Calculated properties

| Crystal | Space group | experimental value | Method | Result |
|---|---|---|---|---|
| La$_2$ScSi$_2$ | P4/mbm | - | r2SCAN+rVV10 | density 4.96 g/cm³; energy above competing phases 9 meV/atom; cohesive energy 5.22 eV/atom; states at Fermi level 0.60 per eV per atom |
| KHo$_2$CuSe$_4$ | Cmcm | - | DFT-r2SCAN | density 6.16 g/cm³; energy above competing phases -13 meV/atom |
| LaVN$_3$ | C2/m | - | DFT-r2SCAN | density 5.76 g/cm³; energy above competing phases 144 meV/atom; cohesive energy 5.76 eV/atom |
| CsCuO | Cmcm | - | DFT-r2SCAN | density 4.51 g/cm³; energy above competing phases -56 meV/atom; cohesive energy 3.54 eV/atom |
| ZrSb2H | R3m | - | optB86b-vdW | density 6.68 g/cm³; energy above competing phases 173 meV/atom; states at Fermi level 0.36 per eV per atom |
| CdRh2S4 | Fd-3m | - | DFT-r2SCAN | density 5.59 g/cm³; energy above competing phases -8 meV/atom; cohesive energy 4.07 eV/atom |
| Fe$_8$In$_2$Sn | C2/m | - | DFT-r2SCAN | density 8.44 g/cm³; energy above competing phases 113 meV/atom; cohesive energy 4.01 eV/atom; states at Fermi level 0.47 per eV per atom |
| BaPd$_5$Ge$_3$ | Cmcm | - | DFT-r2SCAN | density 8.71 g/cm³; energy above competing phases -18 meV/atom; cohesive energy 4.45 eV/atom; states at Fermi level 0.40 per eV per atom |
| Y2O2(O2) | P-3m1 | - | DFT-r2SCAN | density 4.91 g/cm³; energy above competing phases 125 meV/atom; cohesive energy 6.37 eV/atom |
| Ba$_4$InO | Cmcm | - | vdW-DF-cx | density 5.32 g/cm³; energy above competing phases 53 meV/atom; states at Fermi level 0.38 per eV per atom |
| InAl3N4 | Cm | - | DFT-r2SCAN | density 4.51 g/cm³; energy above competing phases 86 meV/atom; cohesive energy 5.21 eV/atom |
| Hf$_2$TiN$_3$ | P-3m1 | - | DFT-r2SCAN | density 11.30 g/cm³; energy above competing phases 43 meV/atom; cohesive energy 7.18 eV/atom; states at Fermi level 0.33 per eV per atom |
| K$_3$AuGe$_4$ | Pmmn | - | DFT-r2SCAN | density 4.13 g/cm³; energy above competing phases -53 meV/atom; cohesive energy 3.00 eV/atom |
| SrRh$_2$B$_2$ | I4/mmm | - | DFT-r2SCAN | density 6.53 g/cm³; energy above competing phases 32 meV/atom; cohesive energy 5.63 eV/atom; states at Fermi level 0.13 per eV per atom |
| sulvanite-type Cu3VTe4 | P-43m | - | DFT-r2SCAN | density 6.06 g/cm³; energy above competing phases -49 meV/atom; cohesive energy 3.48 eV/atom |
| ordered In$_{0.75}$Ga$_{0.25}$Bi | P-43m | - | r2SCAN+rVV10 | density 8.01 g/cm³; energy above competing phases 85 meV/atom; cohesive energy 2.57 eV/atom; states at Fermi level 0.56 per eV per atom |
| Co$_{21}$Ge$_2$B$_6$ | Fm-3m | - | DFT-PBEsol | density 8.78 g/cm³; energy above competing phases -9 meV/atom; states at Fermi level 1.27 per eV per atom |
| Bi$_3$InO$_7$ | C222$_1$ | - | r2SCAN+rVV10 | density 9.02 g/cm³; energy above competing phases 80 meV/atom; cohesive energy 4.06 eV/atom |
| SrGaSbO5 | C2/c | - | DFT-r2SCAN | density 5.56 g/cm³; energy above competing phases -9 meV/atom; cohesive energy 4.94 eV/atom |
| MoTeSe | P-3m1 | - | r2SCAN+D4 | density 7.20 g/cm³; energy above competing phases 29 meV/atom |
| β-AgVO$_3$ | Cm | AgVO3 (orthorhombic): density 5200 kg/m³ | r2SCAN+rVV10 | density 5.62 g/cm³; energy above competing phases -14 meV/atom; cohesive energy 5.21 eV/atom |
| epsilon-Ag3Sn | Pmmn | density 9.93 g/cm³ (Cu3Ti type (oP8)) | DFT-r2SCAN | density 9.76 g/cm³; energy above competing phases 19 meV/atom; cohesive energy 2.95 eV/atom; states at Fermi level 0.26 per eV per atom |
| NaFeO$_2$ | P6$_3$/mmc | NaFeO2 (phase not stated): density 4.05 g/cm³ | r2SCAN+U | density 4.31 g/cm³; energy above competing phases 15 meV/atom |
| Ti8C3N4 | C2/m | - | r2SCAN+rVV10 | density 5.10 g/cm³; energy above competing phases 25 meV/atom; cohesive energy 7.00 eV/atom; states at Fermi level 0.26 per eV per atom |